First-principles data

With DFT-HSE06, we obtain for the complex formed by substitutional S and substitutional C in Ge (at the measured lattice, charge +1, spin 1/2, about C3v symmetry, nucleus: Ge with 4 Ge at 2.44 to 2.50 Å, 3.9 Å from the atom with the most spin, mean of 6 alike) (remark: the isotropic part lacks core polarization) a smallest-magnitude principal value of the ⁷³Ge hyperfine tensor of -3.88 MHz, a ⁷³Ge hyperfine principal value A$_2$ (ordered by magnitude) of -4.01 MHz and a ⁷³Ge principal hyperfine coupling constant (largest in magnitude) of -5.33 MHz.